Calculated properties

hydroxylated w-ZnO(0001) with a bridging OH coverage of 5.6 nm⁻², surface Zn atom (bonded to 4 O; 1.3 Å below the adsorbate-free surface's top heavy atom) beside the adsorbed product of the step O-H* + GaCl3 → O-GaCl2* + HCl, θ = 0.92 nm⁻² by HSE06 ΔSCF on r²SCAN+rVV10 geometries (remark: its lab check passed, but had no case like this; the slab has an unscreened polarization field; the slab's own field lowers the top's lines by roughly 0.2 eV against the substrate's; its calibration, in a metal, may not carry over; the product may have lower forms) → core-level Zn 2p3/2 binding energy (from the vacuum level of the adsorbate-free surface, calibrated to one measured line) 1024.84 eV